Simulation summary

Within WC, CoZn (space group Pm-3m) (remark: doubtful) is found to have a largest local magnetic moment (spin contribution) of 0.667 Bohr magnetons. Within HSE06+D3(BJ), FGaSe (space group C2/m) is found to have a calculated direct gap Eg,dir of 3.092 eV.